DFT results

GGA-PBEsol predicts that substitutional Ni at the Σ5(210)[001] symmetric tilt grain boundary in fcc Cu (one Ni atom per 0.14 nm² of GB area, tension normal to the GB at 0 K, lateral lattice parameters fixed, 30-site bicrystal, minimum width 3.6 Å, GB spacing 12 Å) (remark: not checked against measurements; the boundary hardly binds this guest, so it's unlikely to reach this coverage; too small to tell from the scatter between runs) has a change in the ideal tensile strength from the clean boundary's of -3.1 %.